* B20 CoSi (P213), Mn substituting for Co, 1 in 16: PBEsol cell length a 4.394 angstrom, average bond length at the dopant site (13 nearest neighbors) 2.520 angstrom, per-atom volume change ΔV/V0 0.509 %
* CdO3Zn2 (R3): r²SCAN cell length a 5.819 angstrom, lattice constant c 16.28 angstrom